Computed values

AuSY₃ in #62 was studied in r2SCAN+rVV10, where its resistivity × MFP, worst axis equals 160 ×10⁻¹⁶ Ω m².
Within r2SCAN meta-GGA, Cu₃La₄Pt in #25 is found to have a bulk modulus of elasticity of 57.4 GPa.
Within r2SCAN meta-GGA, AsNaO₅Ru in #15 is found to have a hull distance of 0.0 meV atom⁻¹, an atomization energy per atom of 4.53 eV/atom and a ρ_calc of 4.85 g/cm³.
AlCuGa₂Ir₂Ti₃ in #38 was studied in r2SCAN meta-GGA, where its gallium 4s occupation number per atom equals 1.2, its normalized first moment of the occupied Ga 4s projected density of states about EF equals -7.32 eV, its gallium 4p occupation number per atom equals 2.6, its normalized first moment of the occupied Ga 4p projected density of states about EF equals -3.64 eV, its aluminum 3p occupation number per atom equals 2.5 and its normalized first moment of the occupied Al 3p projected density of states about EF equals -3.67 eV.